Calculated properties

NiCoS2 (P-3m1) | MACE-MPA-0 (machine-learned potential) | formation energy per atom: -0.27 eV per atom
ordered Ga0.8Al0.2P (I-4m2) | PBEsol (remark: doubtful: it includes the strain energy of another functional's geometry) | formation energy per atom: -0.43 eV per atom